Calculated properties

Li on Hf's site in monoclinic HfO2 in P21/c (charge -3, no free-carrier scattering, 1e20 defects/cm³, 300 K, relaxation-time approximation) was studied in PBEsol (partly with r2SCAN force constants) + T-matrix and Boltzmann transport (remark: the same calculation in r2SCAN missed its lab check on dopants that give free carriers; the defect's scattering is probably a little low; the host's anharmonic force constants fit less well than usual; rough, as an atom is too loosely held to be harmonic), where its frequency up to which the spectral thermal conductivity integrates to 50% of κ_lat equals 2.0 THz and its phonon mean free path at 50% cumulative thermal conductivity equals 29 nm.